First-principles data

formula  case  functional  remark  result
a-SiO2 with a surface OH coverage of 4.1 per nm²  reaction O-H* + Ti(NMe2)4 → O-Ti(NMe2)3* + HNMe2 (Ti(NMe2)4 = tetrakis(dimethylamido)titanium) at a full inhibitor layer of bis(dimethylamino)dimethylsilane (bound by SiMe2(NMe2)2 + H* → SiC4H12N* + C2H7N; 2.1 per nm²), less one molecule per cell,, in-plane cell area 1.45 nm²  r²SCAN+rVV10  one patch of a glass that a learned potential made; the reference layer relaxed to a lower form; the slab has a lower form  partial charge of the reacting O atom at the transition state from Bader analysis -1.54 e; partial charge of the reacting H atom at the transition state from Bader analysis 0.58 e; partial charge of the reacting Ti atom at the transition state from Bader analysis 2.05 e; partial charge of the reacting N atom at the transition state from Bader analysis -1.22 e
a-Al2O3 with a surface OH coverage of 7.2 per nm²  reaction O-H* + Mo(NtBu)2(NMe2)2 → O-Mo(NtBu)2(NMe2)* + HNMe2 (Mo(NtBu)2(NMe2)2 = bis(tert-butylimido)bis(dimethylamido)molybdenum) at a full inhibitor layer of bis(dimethylamino)dimethylsilane (bound by SiMe2(NMe2)2 + H* → SiC4H12N* + C2H7N; 1.8 per nm²), less one molecule per cell,, in-plane cell area 1.11 nm²  r²SCAN+rVV10  one patch of a glass that a learned potential made; the slab has a lower form  partial charge of the reacting O atom at the transition state from Bader analysis -1.47 e; partial charge of the reacting H atom at the transition state from Bader analysis 0.57 e; partial charge of the reacting Mo atom at the transition state from Bader analysis 2.31 e; partial charge of the reacting N atom at the transition state from Bader analysis -1.18 e
a-HfO2 with a surface OH coverage of 6.7 per nm²  reaction O-[C3H9Si]* + Hf(NMe2)4 → O-Hf(NMe2)3* + [C3H9Si]NMe2 (Hf(NMe2)4 = tetrakis(dimethylamido)hafnium) at a full inhibitor layer of chlorotrimethylsilane (bound by SiMe3Cl + H* → SiC3H9* + HCl; 2.5 per nm²), in-plane cell area 1.19 nm²  r²SCAN+rVV10  an unconfirmed saddle; one patch of a glass that a learned potential made; other bonds change too  partial charge of the reacting O atom at the transition state from Bader analysis -1.54 e; partial charge of the reacting Si atom at the transition state from Bader analysis 2.95 e; partial charge of the reacting Hf atom at the transition state from Bader analysis 2.47 e; partial charge of the reacting N atom at the transition state from Bader analysis -1.28 e